ordered BeSe$_{0.75}$S$_{0.25}$ (P$\bar{4}$3m) (temperature: 300) was studied in Boltzmann equation in PET-MAD, on a structure that the potential relaxed and DFT didn't, where its share of the lattice thermal conductivity that is tunnelling between modes at 300 K by the Boltzmann equation in a learned potential equals 0.60 %, its share of the heat-carrying phonons' scattering that is by four-phonon collisions at 300 K by the Boltzmann equation in a learned potential equals 5.3 %, its free path beyond which half of the heat is carried at 300 K by the Boltzmann equation in a learned potential equals 198.0 nm, its lattice thermal conductivity along a at 300 K by the Boltzmann equation in a learned potential equals 65.96 W/(m K), its lattice thermal conductivity along b at 300 K by the Boltzmann equation in a learned potential equals 65.96 W/(m K) and its lattice thermal conductivity along c at 300 K by the Boltzmann equation in a learned potential equals 65.96 W/(m K).
Within r²SCANh, of the electrons alone, at long wavelengths, LaPSe3 (P21/m) is found to have a birefringence of 0.272 and a refractive index of 2.877.
PdPS (Pbcn) was studied in TASK, where its calculated band gap equals 1.22 eV. In the lab, PdPS (Pbcn) shows an optical gap of 1.38 eV (single crystal, 298 K, optical transmission).
Within r2SCAN, Be$_2$VN$_3$ (Cc) is found to have a formation energy of -1.09 eV/atom.
Zn$_4$Se$_5$ (C2) was studied in r²SCAN+rVV10, where its volume equals 23.1 Å³/atom.
K$_2$Li$_2$Ba$_4$Ag$_4$Po$_3$Te$_9$ (Pmm2) (wavelength: 633, thickness: 10) was studied in r²SCAN, for the best-conducting or the mean polarisation, where its energy of the lowest plasmon for the best-conducting or the mean polarisation equals 2.09 eV.
YbCo2Al9 (P6/mmm) was studied in r2SCAN, where its bulk modulus equals 94 GPa.
the Ba$_4$SrO$_4$ (112) surface (I4mm) was studied in r2SCAN, where its surface energy equals 0.26 J/m2.
TiTaVO$_6$ (I4$_1$md) was studied in r²SCAN+U, where its bulk modulus equals 231 GPa.
macedonite (PbTiO$_3$) was studied in Meep, on r²SCAN+U with the gap of HSE06, where its wire-grid extinction ratio at 248 nm equals 25.5 dB and its wire-grid transmittance at 248 nm equals 39 %.
Within r2SCAN, SiO(SO3) (P21/c) is found to have a density of 2.39 g/cm³, an energy above competing phases of 88 meV/atom and a cohesive energy of 5.08 eV/atom.
Hg$_4$Ga$_2$Te$_6$IBr (Cm) was studied in r²SCAN+rVV10, where its shear modulus equals 11 GPa and its Young's modulus equals 28 GPa.
Within Boltzmann equation in PET-MAD, on a structure that the potential relaxed and DFT didn't, CuBe$_2$AlSe$_4$ (I$\bar{4}$) (temperature: 300) is found to have a mean lattice thermal conductivity at 300 K by the Boltzmann equation in a learned potential of 12.52 W/(m K), a lattice thermal conductivity in its best direction at 300 K by the Boltzmann equation in a learned potential of 12.96 W/(m K), a lattice thermal conductivity in its worst direction at 300 K by the Boltzmann equation in a learned potential of 11.63 W/(m K), a ratio of the best direction's lattice thermal conductivity to the worst's at 300 K by the Boltzmann equation in a learned potential of 1.11, a mean lattice thermal conductivity with one isotope of each element at 300 K by the Boltzmann equation in a learned potential of 12.90 W/(m K) and a mean width of the phonons, as a share of their frequency, at 300 K by the Boltzmann equation in a learned potential of 0.89 %.
Within HSE06, Zn$_5$O$_4$S (Pnma) is found to have a calculated band gap of 0.00 eV.
Within HSE06, ordered Ga$_{0.2}$Al$_{0.8}$N (P3m1) is found to have a calculated least direct gap of 4.37 eV and a calculated band gap with spin-orbit coupling of 4.36 eV.
Within r2SCAN, Rb2Si2O5 (P21/c) is found to have a density of 3.27 g/cm³, an energy above competing phases of -13 meV/atom and a cohesive energy of 5.51 eV/atom. Experimentally, Rb2Si2O5 (amorphous) has a density of 3.275 g/cm³.
Within a fit to the RPA's screening (on r²SCAN's bands), ordered Ga$_{0.125}$Al$_{0.875}$Sb (F$\bar{4}$3m) is found to have an inverse range of the screening of 1.13 Å⁻¹.
Within r2SCAN, Sn$_7$Ir$_3$O$_{20}$ (Cmmm) is found to have a bulk modulus of 228 GPa.
LiNiAsO$_4$ (Imma) was studied in r²SCAN+U, where its volume equals 9.6 Å³/atom.
Sb$_2$TeSe$_2$ (Pnma) (temperature: 600, bands: hse06, carriers: electrons, doping: 19) was studied in r²SCAN's bands fitted to HSE06's (with spin-orbit coupling), where its band gap of the bands used, in HSE06 with spin-orbit coupling equals 1.15 eV.
Li$_4$Cu$_2$Te$_3$ (P$\bar{3}$m1) was studied in r²SCAN+D4, where its density equals 4.77 g/cm³ and its energy above competing phases equals 79 meV/atom.
Within Boltzmann equation in PET-MAD, on a structure that the potential relaxed and DFT didn't, ScAsS$_3$ (Pnma) (temperature: 300) is found to have a share of the lattice thermal conductivity that is tunnelling between modes at 300 K by the Boltzmann equation in a learned potential of 4.46 %, a share of the heat-carrying phonons' scattering that is by four-phonon collisions at 300 K by the Boltzmann equation in a learned potential of 5.4 %, a free path beyond which half of the heat is carried at 300 K by the Boltzmann equation in a learned potential of 37.9 nm, a lattice thermal conductivity along a at 300 K by the Boltzmann equation in a learned potential of 2.66 W/(m K), a lattice thermal conductivity along b at 300 K by the Boltzmann equation in a learned potential of 8.77 W/(m K) and a lattice thermal conductivity along c at 300 K by the Boltzmann equation in a learned potential of 1.65 W/(m K).
Within r2SCAN, Hf$_5$AlSi$_2$ (I4/mcm) is found to have a magnetic moment of 0.00 μB/atom.
HgZn2 (Cmcm) was studied in r²SCAN+rVV10, where its bulk modulus equals 68 GPa.